Q: What does PET-OMAD-S (machine-learned potential) give for AuCu4InSn2 [Pmm2, No. 25] (remark: doubtful: the cell and its end members may not have kept one structure)?
A: The formation energy referenced to the Pmm2 phases of AuCu4Sn3 and AuCu4In3 is 0.424 meV atom⁻¹.